r2SCAN gives La1 O3 Y1 [P21/m, #11] a shortest interatomic distance involving Y of 2.147 Å.